crystal & functional & Se-Br bond distance to the departing ligand in the reactant complex [Å] & total Wiberg-Mayer bond order to the leaving ligand & relaxed force constant of the cleaved bond, before cleavage [N/m] & Bader charge of the leaving ligand in the reactant [e] & D$_{e}$ (frozen fragment geometries) [kJ/mol] \\
\hline
the gas-phase reaction SeBr → Se + Br & PBE0-D3(BJ) & 2.261 & 1.22 & 261 & -0.16 & 250 \\
gas-phase reaction SeMeBr → SeMe + Br & PBE0-D3(BJ) & 2.313 & 0.96 & 224 & -0.24 & 249 \\